Computed values

Calculations on wurtzite-derived Zn3WN4 with an optimally tuned hybrid (PBE-based, with a spin-orbit correction) yield a theoretical band gap indirectness (E_dir − Eg) from the optimally tuned hybrid of 0.22 eV.
With an optimally tuned hybrid (PBE-based, with a spin-orbit correction), we obtain for monoclinic zinc diarsenide a theoretical band gap indirectness (E_dir − Eg) from the optimally tuned hybrid of 0.00 eV.
With an optimally tuned hybrid (PBE-based, with a spin-orbit correction), we obtain for BaGa2GeSe6 in P1 a theoretical band gap indirectness (E_dir − Eg) from the optimally tuned hybrid of 0.00 eV.
Calculations on chalcopyrite MgSnAs2 in I-42d with an optimally tuned hybrid (PBE-based, with a spin-orbit correction) yield a theoretical band gap indirectness (E_dir − Eg) from the optimally tuned hybrid of 0.00 eV.